Relaxed structures from a DFT study of these cases:
- an O vacancy with added 2 F near the interface of amorphous HfO2 on amorphous SiO2
- an O vacancy near the interface of amorphous HfO2 on amorphous SiO2

They can include metastable forms and reference structures, such as a clean host or a free molecule. Learned potentials proposed many of the starting structures, and made any amorphous part.

A periodic cell (F2Hf40O149Si35, charge +2), relaxed in r2SCAN:
226
Lattice="11 0 0 0 11 0 0 0 24.3671" pbc="T T T"
O 6.979 3.696 0.093
Hf 7.982 7.393 0.051
Si 7.921 2.359 0.154
Hf 3.229 10.757 0.246
O 0.67 8.69 0.468
O 1.13 3.278 0.646
O 6.964 1.251 0.936
Hf 4.258 7.59 0.937
O 9.253 2.8 1.03
Hf 10.513 4.645 1.084
O 6.171 8.037 1.233
O 1.53 0.248 1.3
O 8.67 5.794 1.327
Hf 10.735 10.309 1.288
O 8.957 8.685 1.415
Hf 7.205 10.082 1.484
O 3.901 0.873 1.906
O 3.349 9.257 1.933
O 8.985 0.134 1.985
Hf 2.143 2.078 2.12
O 0.568 5.848 2.364
O 4.048 3.35 2.542
O 3.339 6.688 2.534
Hf 5.587 1.955 2.666
O 7.317 2.99 2.939
O 0.147 1.521 2.955
Hf 7.79 4.965 2.983
O 0.171 9.08 2.958
O 5.79 10.825 2.955
Hf 9.192 1.896 3.069
O 9.719 4.156 3.163
Hf 1.604 7.661 3.319
O 7.522 9.21 3.341
Hf 9.287 8.297 3.45
O 5.876 5.487 3.51
Hf 3.701 10.447 3.527
O 1.529 3.447 3.714
Hf 3.921 5.054 3.674
O 2.472 0.946 3.923
O 8.218 6.637 4.109
Hf 0.277 4.994 4.28
O 8.21 0.614 4.414
O 10.892 7.145 4.49
O 5.373 1.743 4.64
O 2.763 8.749 4.555
O 2.122 5.912 4.729
Hf 6.674 10.198 4.876
Hf 0.993 1.806 4.994
O 9.937 2.425 5.11
O 4.667 10.259 5.282
O 3.824 3.916 5.39
O 7.478 4.431 5.354
O 9.18 9.002 5.401
O 0.235 10.901 5.379
Hf 6.593 6.302 5.514
O 6.158 8.269 5.462
O 4.502 6.349 5.551
O 10.101 5.316 5.922
Hf 9.224 0.388 6.149
Hf 4.186 8.434 6.17
Hf 4.502 2.241 6.346
O 1.165 3.786 6.25
Hf 9.926 7.37 6.338
Hf 8.921 3.706 6.446
O 2.508 1.482 6.551
Hf 2.893 5.307 6.648
O 7.326 10.727 6.752
O 8.05 6.747 6.979
F 0.102 1.461 7.09
O 0.529 8.312 7.126
O 8.4 1.914 7.182
Hf 0.928 10.34 7.171
O 0.316 3.635 7.435
O 2.787 9.634 7.465
O 3.397 7.048 7.611
O 4.864 0.655 7.658
O 5.941 2.937 7.654
O 1.249 5.846 7.809
O 9.944 10.388 7.841
O 5.158 8.852 7.948
O 3.41 3.702 7.978
O 5.852 5.779 8.168
Hf 6.823 1.045 8.29
Hf 1.806 2.272 8.327
O 9.002 4.352 8.384
Hf 1.748 7.68 8.72
Hf 7.814 6.061 8.918
O 1.161 0.461 8.951
Hf 4.17 10.316 8.997
Hf 10.935 4.901 9.095
O 9.855 6.69 9.094
Hf 5.128 4.062 9.333
Hf 4.968 7.39 9.364
F 3.37 1.502 9.554
O 6.225 10.487 9.587
O 8.487 1.178 9.664
O 0.498 9.021 9.746
O 7.005 7.644 9.789
O 3.263 8.543 9.758
Hf 10.245 10.794 9.839
O 1.309 3.467 9.961
O 3.948 5.802 10.021
O 6.986 4.595 10.148
O 5.922 2.246 10.177
O 1.127 6.285 10.3
Hf 8.093 2.929 10.637
O 9.921 3.829 10.792
O 9.163 9.311 10.759
Hf 10.472 7.655 10.901
Hf 7.145 9.393 11.023
O 3.896 3.712 11.159
O 4.08 10.751 11.219
O 10.708 1.005 11.306
O 5.185 8.441 11.293
Hf 4.323 1.797 11.597
Hf 2.66 5.303 11.595
Hf 0.393 2.755 11.712
O 8.927 6.61 11.7
Si 4.253 9.443 12.205
O 7.318 10.948 12.198
O 2.37 1.784 12.366
O 7.923 2.479 12.486
O 0.583 7.451 12.494
O 1.169 4.434 12.781
O 7.321 8.192 12.942
O 2.852 9.046 12.885
Si 7.09 1.239 13.14
O 5.519 1.682 13.09
O 3.567 6.171 13.077
Si 8.416 6.961 13.182
O 5.273 9.751 13.456
O 0.441 2.422 13.834
Si 1.771 1.459 13.877
O 7.708 5.764 13.981
O 1.368 10.913 13.991
Si 0.19 7.293 14.059
O 9.585 7.595 14.102
Si 6.29 8.707 14.163
O 9.648 4.1 14.272
Si 2.098 9.497 14.276
Si 0.295 4.234 14.418
Si 4.396 6.162 14.475
O 7.587 0.951 14.638
O 5.039 4.672 14.609
O 5.492 7.374 14.554
O 0.523 5.861 14.661
O 1.009 8.454 14.812
O 2.85 1.897 14.96
Si 8.408 4.774 15.082
O 7.27 9.404 15.234
O 3.216 9.653 15.409
O 7.227 3.831 15.699
O 3.526 6.394 15.829
Si 7.894 10.84 15.756
O 0.678 3.797 15.946
Si 5.62 3.916 15.943
O 5.024 2.43 16.201
O 9.467 10.903 16.156
O 9.021 5.615 16.317
Si 3.501 1.952 16.455
O 0.526 1.345 16.957
Si 3.498 9.976 16.959
O 7.176 0.18 17.152
O 3.3 0.551 17.206
Si 1.019 2.895 17.229
O 5.061 4.773 17.218
O 5.056 9.758 17.2
Si 4.193 6.15 17.299
O 2.633 2.976 17.358
Si 10.167 0.598 17.458
O 5.295 7.265 17.671
Si 8.962 5.726 17.923
O 2.621 9.028 17.914
Si 6.27 10.259 18.1
O 9.293 1.758 18.206
O 3.041 6.391 18.415
O 7.626 6.426 18.4
O 10.219 6.592 18.439
O 0.321 3.359 18.622
O 8.873 4.279 18.608
O 7.021 8.934 18.647
O 10.401 10.479 18.606
Si 6.465 7.421 18.765
Si 2.639 7.857 19.037
Si 9.781 3.05 19.062
O 5.883 0.146 19.388
O 1.191 7.744 19.679
Si 10.676 7.259 19.83
Si 9.838 10.174 20.098
O 3.672 8.33 20.211
O 5.943 7.057 20.259
O 9.814 8.569 20.265
O 8.355 10.757 20.367
Si 6.914 0.452 20.589
O 7.094 2.044 20.728
O 9.583 2.84 20.672
O 10.508 6.157 21.027
Si 4.69 7.514 21.172
O 10.832 10.902 21.169
Si 8.236 2.807 21.575
O 3.85 6.268 21.772
O 6.233 10.912 21.95
O 7.696 4.277 21.976
O 5.308 8.461 22.361
O 1.017 7.519 22.548
Si 0.354 0.345 22.617
O 0.907 1.887 22.644
Si 10.658 6.575 22.585
O 5.113 4.198 22.72
O 2.506 4.117 22.847
Si 3.8 5.128 22.929
O 8.41 2.011 23.008
Si 6.046 9.746 23.013
O 1.674 10.306 22.954
Si 6.614 4.614 23.141
O 9.392 7.415 23.094
O 6.714 6.152 23.547
Si 1.534 8.685 23.498
Si 1.884 2.809 23.567
O 10.795 5.346 23.654
O 10.357 0.03 23.824
O 7.436 9.374 23.785
O 3.11 8.628 23.9
O 3.003 1.802 24.18
O 3.871 5.902 24.348
O 5.194 10.317 24.296

A periodic cell (F2Hf40O149Si35, charge -1, net moment 1 μB), relaxed in r2SCAN:
226
Lattice="11 0 0 0 11 0 0 0 24.3671" pbc="T T T"
O 7.047 3.65 0.073
Si 8.022 2.344 0.193
Hf 8.065 7.309 0.207
Hf 3.343 10.76 0.198
O 1.276 3.231 0.581
O 0.814 8.729 0.57
O 7.051 1.216 0.91
Hf 4.346 7.598 0.905
O 9.334 2.764 1.089
O 1.66 0.288 1.217
Hf 10.617 4.576 1.173
O 6.265 7.987 1.251
O 9.05 8.672 1.442
Hf 10.858 10.401 1.403
O 8.764 5.758 1.483
Hf 7.287 10.05 1.497
O 4.009 0.883 1.844
O 3.463 9.27 1.85
O 9.033 0.106 2.007
Hf 2.269 2.083 2.107
O 0.683 5.826 2.293
O 4.197 3.358 2.516
O 3.46 6.683 2.465
Hf 5.676 1.929 2.691
O 0.182 1.363 2.904
O 5.844 10.774 2.921
O 7.397 2.984 2.959
O 0.244 9.128 3.019
Hf 9.258 1.851 3.146
Hf 7.955 4.926 3.242
Hf 1.631 7.57 3.238
O 9.856 4.066 3.26
O 7.557 9.134 3.333
O 1.594 3.434 3.458
Hf 9.37 8.315 3.471
Hf 3.745 10.415 3.496
O 6.024 5.501 3.591
Hf 4.066 5.077 3.669
O 2.544 0.93 3.89
O 8.371 6.675 4.331
O 8.191 0.565 4.386
Hf 0.464 4.937 4.357
O 10.937 7.083 4.42
O 2.818 8.709 4.444
O 5.394 1.674 4.629
O 2.264 5.945 4.617
Hf 6.672 10.124 4.859
Hf 1.116 1.917 4.985
O 9.998 2.229 5.195
O 4.678 10.188 5.246
O 3.923 3.879 5.301
O 7.678 4.428 5.409
O 6.165 8.196 5.447
O 9.289 9.09 5.383
O 4.561 6.282 5.579
Hf 6.618 6.249 5.66
O 0.297 0.096 5.779
O 1.349 3.731 5.978
O 10.229 5.264 6.031
Hf 9.217 0.299 6.126
Hf 4.143 8.346 6.108
Hf 9.868 7.26 6.24
Hf 4.475 2.215 6.332
O 2.513 1.558 6.547
Hf 9.113 3.598 6.579
Hf 2.789 5.158 6.569
O 7.273 10.636 6.715
O 8.337 1.837 7.098
O 8.061 6.787 7.07
O 0.468 8.036 7.149
O 3.16 7.025 7.417
O 2.752 9.692 7.397
Hf 0.791 10.096 7.412
O 4.822 0.593 7.594
O 5.946 2.891 7.612
O 3.49 3.667 7.935
O 5.081 8.725 7.913
O 9.781 10.414 7.925
O 10.848 3.102 7.995
O 1.302 5.469 8.059
Hf 6.767 0.997 8.203
Hf 1.714 2.469 8.207
O 5.849 5.79 8.161
O 8.815 4.348 8.416
O 0.858 0.682 8.687
Hf 1.711 7.398 8.776
Hf 4.07 10.261 8.905
Hf 7.793 6.032 8.991
O 9.798 6.588 9.246
Hf 5.188 3.998 9.274
Hf 10.763 4.706 9.264
Hf 4.944 7.356 9.396
O 8.32 1.095 9.518
F 3.232 1.329 9.483
O 0.508 8.997 9.537
O 6.111 10.41 9.549
O 3.219 8.45 9.696
Hf 10.118 0.05 9.881
O 3.81 5.785 9.941
O 6.981 7.639 9.859
O 5.905 2.143 10.104
O 1.377 3.506 10.185
O 6.963 4.55 10.194
O 1.069 6.292 10.495
O 9.14 9.437 10.716
Hf 8.12 2.77 10.754
O 9.864 3.896 10.916
Hf 10.442 7.788 10.85
O 3.991 3.625 10.987
Hf 7.105 9.434 10.969
F 0.773 0.446 11.143
O 3.912 10.634 11.198
O 9.684 1.468 11.347
O 5.166 8.387 11.308
Hf 4.286 1.692 11.443
Hf 2.549 5.024 11.393
Hf 0.307 2.497 11.79
O 8.995 6.771 11.888
O 7.175 0.045 12.112
Si 4.194 9.362 12.178
O 2.452 1.939 12.348
O 0.382 8 12.542
O 7.552 2.622 12.598
O 0.953 4.272 12.878
O 3.406 5.892 12.969
O 7.285 8.314 13.004
O 2.949 8.73 12.992
Si 6.862 1.259 13.134
O 5.267 1.57 13.102
Si 8.421 7.151 13.322
O 5.188 9.794 13.426
O 0.344 1.849 13.693
Si 1.891 1.451 13.814
O 2.059 10.887 14.039
Si 0.094 7.643 14.076
Si 6.129 8.696 14.141
O 9.595 4.167 14.225
O 7.726 5.953 14.158
Si 0.196 4.552 14.326
Si 4.271 6.06 14.312
O 5.323 7.319 14.325
O 9.498 7.868 14.31
Si 2.356 9.364 14.377
O 0.423 6.138 14.523
O 7.399 0.886 14.61
O 5.024 4.638 14.565
O 2.766 2.232 14.903
O 1.032 8.635 14.933
Si 8.383 4.806 15.107
O 6.976 9.366 15.354
O 3.428 9.31 15.594
O 0.666 3.887 15.733
O 7.187 3.871 15.717
O 3.435 6.337 15.695
Si 7.604 10.833 15.79
Si 5.57 3.958 15.936
O 4.918 2.507 16.285
O 9.152 10.88 16.299
Si 3.367 2.048 16.382
O 9.138 5.459 16.385
O 0.251 1.457 16.823
O 3.088 0.551 16.895
O 6.765 0.297 17.084
Si 0.84 2.979 17.054
Si 4.172 6.268 17.144
Si 3.338 9.978 17.063
O 5.038 4.886 17.177
O 2.438 2.958 17.357
O 5.292 7.415 17.383
Si 9.975 0.667 17.463
O 4.705 9.873 17.844
Si 8.906 5.738 17.951
O 2.31 9.133 17.985
O 7.592 6.595 18.136
O 9.108 1.819 18.24
O 3.072 6.543 18.3
Si 6.13 10.406 18.251
O 0.092 3.524 18.395
O 10.161 6.556 18.534
Si 6.411 7.553 18.548
O 6.99 9.068 18.566
O 10.386 10.608 18.624
O 8.649 4.361 18.753
Si 9.644 3.134 19.038
Si 2.568 7.915 19.039
O 5.963 0.301 19.561
O 1.194 7.599 19.759
Si 10.652 7.227 19.912
O 5.861 7.108 20.008
Si 9.894 10.214 20.125
O 3.618 8.385 20.197
O 9.858 8.604 20.246
O 8.417 10.783 20.429
Si 7.027 0.533 20.734
O 9.674 2.905 20.655
O 7.214 2.119 20.84
O 10.47 6.157 21.119
Si 4.712 7.552 21.067
O 10.896 10.898 21.196
Si 8.385 2.88 21.649
O 3.943 6.269 21.681
O 7.835 4.347 22.03
O 6.376 10.968 22.085
O 5.437 8.489 22.197
O 0.979 1.863 22.617
O 1.033 7.488 22.639
Si 0.423 0.323 22.661
O 5.218 4.224 22.661
Si 10.677 6.54 22.689
O 2.608 4.099 22.764
Si 3.885 5.136 22.863
O 1.724 10.268 22.944
O 8.595 2.057 23.045
Si 6.17 9.688 23.02
Si 6.699 4.62 23.171
O 9.429 7.394 23.188
Si 2.01 2.775 23.506
O 6.768 6.146 23.607
Si 1.599 8.67 23.553
O 10.818 5.282 23.705
O 3.2 8.603 23.827
O 7.534 9.286 23.794
O 10.439 0.013 23.874
O 3.172 1.749 23.983
O 3.93 5.921 24.264
O 5.29 10.196 24.3

A periodic cell (F2Hf40O149Si35, charge +1, net moment 1 μB), relaxed in r2SCAN:
226
Lattice="11 0 0 0 11 0 0 0 24.3671" pbc="T T T"
O 7.014 3.701 0.069
Hf 8.026 7.378 0.108
Si 7.972 2.382 0.171
Hf 3.305 10.762 0.236
O 0.77 8.73 0.522
O 1.195 3.293 0.624
O 7.018 1.269 0.936
Hf 4.311 7.592 0.923
O 9.289 2.82 1.063
Hf 10.565 4.636 1.132
O 6.221 8.015 1.215
O 1.627 0.257 1.294
O 8.701 5.83 1.445
O 9.016 8.707 1.401
Hf 10.808 10.368 1.354
Hf 7.251 10.088 1.475
O 3.982 0.888 1.889
O 3.44 9.28 1.897
O 9.009 0.129 1.986
Hf 2.226 2.09 2.095
O 0.637 5.847 2.341
O 4.113 3.373 2.544
O 3.412 6.692 2.512
Hf 5.636 1.964 2.699
O 0.163 1.451 2.895
O 7.361 3.01 2.982
O 0.193 9.076 2.968
O 5.85 10.817 2.956
Hf 9.204 1.887 3.082
Hf 7.873 4.983 3.147
O 9.79 4.149 3.196
Hf 1.625 7.633 3.277
O 7.515 9.115 3.288
Hf 9.31 8.262 3.413
Hf 3.759 10.45 3.513
O 1.53 3.426 3.594
O 5.948 5.47 3.64
Hf 3.98 5.077 3.697
O 2.528 0.96 3.909
Hf 0.331 4.983 4.328
O 8.317 6.632 4.271
O 8.191 0.569 4.377
O 10.911 7.122 4.453
O 2.792 8.746 4.497
O 5.326 1.734 4.636
O 2.157 5.95 4.673
Hf 6.725 10.078 4.867
Hf 1 1.776 4.954
O 9.936 2.358 5.075
O 4.728 10.192 5.249
O 9.169 9.039 5.333
O 0.276 10.839 5.308
O 3.827 3.9 5.373
O 7.629 4.419 5.463
O 6.17 8.165 5.482
O 4.476 6.3 5.58
Hf 6.566 6.205 5.699
O 1.268 3.788 5.886
O 10.195 5.307 6.016
Hf 9.237 0.345 6.088
Hf 4.164 8.381 6.137
Hf 4.434 2.205 6.345
Hf 9.894 7.36 6.27
O 2.449 1.496 6.582
Hf 9.072 3.645 6.581
Hf 2.819 5.243 6.644
O 7.339 10.659 6.732
F 0.07 1.394 6.971
O 8.088 6.783 7.043
O 8.375 1.86 7.132
O 0.515 8.221 7.116
Hf 0.935 10.288 7.112
O 2.809 9.646 7.364
O 4.854 0.597 7.603
O 5.898 2.893 7.621
O 3.296 7.034 7.559
O 9.936 10.316 7.758
O 0.088 3.405 7.923
O 1.249 5.691 7.946
O 5.125 8.794 7.931
O 3.359 3.656 7.953
O 5.851 5.774 8.042
Hf 6.8 0.991 8.237
Hf 1.689 2.297 8.357
O 8.821 4.273 8.509
Hf 1.678 7.561 8.749
O 1.133 0.41 8.866
Hf 7.789 6.049 8.932
Hf 4.098 10.284 8.935
O 9.789 6.595 9.225
Hf 5.119 4.003 9.27
Hf 10.862 4.798 9.296
Hf 4.908 7.353 9.339
F 3.359 1.438 9.523
O 8.455 1.143 9.612
O 6.151 10.456 9.577
O 3.21 8.503 9.708
O 0.446 8.973 9.706
Hf 10.2 10.747 9.741
O 6.939 7.6 9.812
O 3.863 5.749 9.944
O 5.941 2.191 10.102
O 1.406 3.557 10.227
O 6.876 4.615 10.171
O 1.09 6.297 10.443
Hf 8.042 2.924 10.546
O 9.087 9.289 10.686
O 9.875 3.774 10.88
Hf 10.42 7.683 10.937
Hf 7.084 9.369 10.999
O 10.76 0.971 11.133
O 4.004 3.641 11.065
O 3.946 10.668 11.201
O 5.136 8.377 11.266
Hf 4.316 1.719 11.52
Hf 2.611 5.089 11.463
Hf 0.308 2.658 11.864
O 8.956 6.647 11.893
Si 4.189 9.362 12.161
O 7.312 10.93 12.154
O 2.399 1.875 12.32
O 7.919 2.456 12.416
O 0.407 7.818 12.596
O 2.909 8.781 12.948
O 5.506 1.655 13.025
O 1.055 4.398 12.954
O 3.493 5.956 12.994
O 7.269 8.239 12.979
Si 7.08 1.228 13.075
Si 8.392 7.069 13.328
O 5.214 9.783 13.38
Si 1.849 1.456 13.831
O 0.339 1.986 13.752
O 1.908 10.884 14.008
Si 6.161 8.713 14.139
O 9.658 4.192 14.242
O 7.703 5.88 14.164
Si 0.08 7.593 14.152
O 9.473 7.805 14.294
Si 2.299 9.382 14.346
Si 0.258 4.569 14.425
Si 4.331 6.075 14.37
O 5.356 7.352 14.401
O 7.553 0.933 14.585
O 5.073 4.641 14.58
O 0.448 6.142 14.709
O 2.825 2.181 14.87
O 0.991 8.657 14.937
Si 8.412 4.776 15.131
O 7.049 9.418 15.29
O 3.416 9.338 15.509
O 7.231 3.813 15.715
O 3.477 6.315 15.742
O 0.714 3.868 15.803
Si 7.717 10.859 15.763
Si 5.615 3.923 15.942
O 4.969 2.462 16.244
O 9.263 10.873 16.269
Si 3.418 2.015 16.367
O 9.132 5.465 16.399
O 3.112 0.529 16.888
O 0.343 1.433 16.856
Si 3.39 9.957 17.003
O 6.895 0.299 17.073
Si 0.919 2.953 17.116
O 5.078 4.83 17.194
Si 4.205 6.211 17.198
O 2.526 2.945 17.351
Si 10.05 0.651 17.467
O 5.316 7.359 17.458
O 4.816 9.852 17.663
O 2.401 9.089 17.937
Si 8.939 5.727 17.974
O 9.181 1.807 18.237
O 7.613 6.544 18.225
Si 6.2 10.383 18.19
O 3.092 6.485 18.343
O 0.187 3.478 18.47
O 10.197 6.575 18.506
Si 6.446 7.53 18.605
O 7.034 9.041 18.558
O 10.415 10.582 18.631
O 8.736 4.34 18.765
Si 2.605 7.895 19.024
Si 9.713 3.106 19.062
O 5.969 0.264 19.503
O 1.214 7.641 19.737
Si 10.677 7.248 19.883
O 5.905 7.131 20.084
Si 9.899 10.213 20.126
O 3.647 8.393 20.179
O 9.868 8.605 20.259
O 8.421 10.784 20.434
Si 7.015 0.529 20.685
O 9.685 2.872 20.681
O 7.202 2.118 20.787
O 10.491 6.169 21.089
Si 4.713 7.573 21.088
O 10.905 10.91 21.196
Si 8.359 2.868 21.621
O 3.921 6.307 21.717
O 6.333 0.001 22.043
O 7.814 4.338 22.006
O 5.385 8.525 22.243
Si 0.424 0.357 22.648
O 0.98 1.898 22.638
Si 10.677 6.592 22.643
O 1.044 7.523 22.596
O 5.189 4.237 22.652
O 2.579 4.132 22.809
Si 3.868 5.158 22.875
O 8.53 2.055 23.037
Si 6.119 9.752 23.007
O 1.738 10.312 22.963
Si 6.677 4.64 23.132
O 9.429 7.454 23.137
O 6.759 6.174 23.544
Si 1.592 8.696 23.527
Si 1.958 2.831 23.553
O 10.798 5.354 23.696
O 7.491 9.351 23.782
O 10.437 0.049 23.861
O 3.182 8.628 23.868
O 3.078 1.823 24.165
O 3.928 5.92 24.296
O 5.264 10.287 24.302

A periodic cell (F2Hf40O149Si35, charge +2), relaxed in r2SCAN:
226
Lattice="11 0 0 0 11 0 0 0 24.3671" pbc="T T T"
O 7 3.684 0.074
Hf 8.007 7.371 0.09
Si 7.953 2.36 0.159
Hf 3.274 10.752 0.233
O 0.773 8.68 0.546
O 1.169 3.271 0.607
O 7.002 1.245 0.937
Hf 4.305 7.575 0.919
O 9.279 2.795 1.049
Hf 10.537 4.62 1.082
O 6.214 8.02 1.243
O 1.579 0.256 1.288
Hf 10.78 10.334 1.302
O 8.691 5.799 1.397
O 9.006 8.695 1.405
Hf 7.227 10.079 1.475
O 3.933 0.875 1.896
O 3.367 9.244 1.908
O 9.014 0.124 1.98
Hf 2.186 2.09 2.084
O 0.61 5.848 2.296
O 4.116 3.355 2.536
O 3.384 6.679 2.503
Hf 5.618 1.946 2.691
O 7.341 3.005 2.949
O 5.791 10.796 2.933
O 0.171 1.484 2.952
O 0.191 9.145 2.992
Hf 9.214 1.878 3.065
Hf 7.836 4.969 3.079
O 9.762 4.128 3.187
Hf 1.617 7.668 3.215
O 7.53 9.185 3.328
Hf 9.31 8.315 3.413
Hf 3.701 10.438 3.503
O 1.573 3.472 3.567
O 5.918 5.512 3.559
Hf 3.949 5.054 3.673
O 2.504 0.961 3.934
Hf 0.328 5.01 4.236
O 8.29 6.663 4.219
O 8.161 0.608 4.37
O 10.907 7.123 4.391
O 2.741 8.729 4.502
O 5.357 1.702 4.648
O 2.155 5.915 4.687
Hf 6.642 10.169 4.85
Hf 1.075 1.88 4.982
O 9.957 2.32 5.123
O 4.647 10.214 5.251
O 3.858 3.901 5.374
O 7.54 4.427 5.357
O 6.145 8.234 5.446
O 9.274 9.069 5.358
O 4.496 6.314 5.576
Hf 6.565 6.281 5.566
O 0.277 0.116 5.691
O 10.145 5.276 5.903
O 1.207 3.815 5.982
Hf 9.194 0.348 6.091
Hf 4.131 8.392 6.136
Hf 9.866 7.295 6.213
Hf 4.457 2.211 6.362
Hf 8.976 3.642 6.43
O 2.444 1.623 6.622
Hf 2.854 5.231 6.642
O 7.285 10.689 6.717
O 8.055 6.747 7.004
O 0.432 3.291 7.097
O 0.487 8.029 7.136
O 8.419 1.857 7.18
O 2.818 9.668 7.339
Hf 0.863 10.056 7.262
O 3.233 7.024 7.527
O 4.844 0.611 7.641
O 5.942 2.886 7.631
O 9.876 10.426 7.806
O 5.117 8.752 7.931
O 3.423 3.663 7.98
O 1.258 5.522 7.997
O 5.819 5.752 8.145
Hf 6.801 0.991 8.273
O 8.99 4.301 8.344
Hf 1.757 2.251 8.476
O 1.137 0.369 8.773
Hf 1.693 7.423 8.837
F 10.723 2.412 8.947
Hf 7.809 6.015 8.912
Hf 4.115 10.245 8.939
Hf 5.132 4.003 9.282
Hf 10.841 4.7 9.255
O 9.812 6.507 9.267
Hf 4.938 7.333 9.368
F 3.351 1.414 9.562
O 0.449 8.942 9.574
O 6.166 10.425 9.571
O 8.427 1.109 9.697
O 3.203 8.476 9.697
O 6.988 7.578 9.807
Hf 10.162 10.857 9.787
O 3.82 5.772 9.96
O 5.945 2.175 10.13
O 6.98 4.555 10.13
O 1.448 3.582 10.238
O 1.058 6.25 10.476
Hf 8.04 2.876 10.658
O 9.117 9.329 10.679
O 9.848 3.799 10.935
Hf 10.41 7.695 10.92
Hf 7.109 9.361 11.012
O 4.043 3.65 11.082
O 10.845 0.906 11.249
O 3.973 10.663 11.205
O 5.155 8.377 11.26
Hf 2.62 5.078 11.507
Hf 4.324 1.718 11.561
Hf 0.311 2.671 11.886
O 8.954 6.681 11.874
Si 4.208 9.357 12.173
O 7.297 10.927 12.169
O 2.41 1.901 12.333
O 7.896 2.443 12.514
O 0.394 7.844 12.573
O 2.914 8.779 12.932
O 1.08 4.391 12.965
O 3.511 5.956 13.021
O 7.268 8.234 12.986
Si 7.054 1.192 13.139
O 5.487 1.631 13.078
Si 8.395 7.064 13.323
O 5.226 9.765 13.398
Si 1.857 1.461 13.844
O 0.354 2.02 13.773
O 1.894 10.885 13.965
O 7.714 5.852 14.13
Si 0.08 7.597 14.135
O 9.679 4.183 14.248
Si 6.172 8.698 14.168
O 9.474 7.795 14.289
Si 2.291 9.388 14.326
Si 0.275 4.567 14.442
Si 4.344 6.063 14.405
O 5.374 7.337 14.435
O 7.528 0.894 14.636
O 5.079 4.624 14.6
O 0.464 6.147 14.681
O 2.845 2.154 14.888
O 0.986 8.663 14.918
Si 8.421 4.767 15.124
O 7.075 9.387 15.315
O 3.407 9.35 15.482
O 7.245 3.803 15.716
O 0.738 3.886 15.826
O 3.485 6.3 15.771
Si 7.761 10.816 15.8
Si 5.629 3.902 15.959
O 9.326 10.865 16.232
O 4.995 2.433 16.255
Si 3.441 1.996 16.388
O 9.129 5.484 16.381
O 3.121 0.516 16.92
O 0.379 1.436 16.853
Si 3.417 9.943 16.987
Si 0.949 2.955 17.131
O 7.007 0.244 17.151
O 5.084 4.802 17.212
Si 4.197 6.173 17.234
Si 10.082 0.647 17.45
O 2.556 2.946 17.359
O 5.292 7.327 17.529
O 4.883 9.841 17.552
O 2.456 9.061 17.931
Si 8.949 5.725 17.961
O 9.212 1.803 18.217
O 7.612 6.516 18.237
Si 6.218 10.34 18.213
O 3.066 6.437 18.366
O 0.218 3.466 18.491
O 10.206 6.584 18.478
O 7.01 8.994 18.641
O 10.417 10.568 18.613
O 8.765 4.333 18.745
Si 6.44 7.479 18.658
Si 2.615 7.87 19.026
Si 9.733 3.096 19.056
O 5.931 0.227 19.515
O 1.21 7.67 19.735
Si 10.675 7.257 19.859
O 5.915 7.056 20.138
Si 9.883 10.206 20.102
O 3.67 8.361 20.174
O 9.846 8.599 20.245
O 8.41 10.791 20.418
Si 6.993 0.517 20.679
O 9.667 2.858 20.676
O 7.175 2.108 20.778
O 10.481 6.17 21.06
Si 4.712 7.54 21.107
O 10.905 10.891 21.169
Si 8.337 2.854 21.607
O 3.892 6.297 21.745
O 7.798 4.324 22.009
O 6.327 10.991 22.05
O 5.376 8.506 22.26
Si 0.407 0.33 22.621
O 0.963 1.87 22.63
Si 10.659 6.573 22.614
O 1.029 7.501 22.598
O 5.172 4.219 22.661
O 2.562 4.115 22.814
Si 3.852 5.138 22.888
O 8.504 2.037 23.026
Si 6.098 9.745 23.01
O 1.714 10.282 22.976
Si 6.661 4.622 23.133
O 9.418 7.434 23.135
Si 1.939 2.807 23.538
Si 1.582 8.662 23.533
O 6.737 6.158 23.558
O 10.778 5.321 23.653
O 10.404 0.009 23.822
O 7.471 9.347 23.795
O 3.171 8.605 23.872
O 3.057 1.8 24.158
O 3.92 5.895 24.316
O 5.233 10.273 24.308
